First-principles data

FrSrF3 (space group Pm-3m), neutral Sr vacancy, 35-atom cell, from the pure elements | SOGGA (remark: doubtful: it includes the strain energy of another functional's geometry) | E_f: 13.0 eV
Co7Rh5 (space group P3m1, #156) | TM | D(E) averaged from about 0.4 eV below to about 0.4 eV above EF: 1.101 states/eV per atom | near-EF spin polarization: -20.32 % | maximum local spin moment: 1.944 Bohr magnetons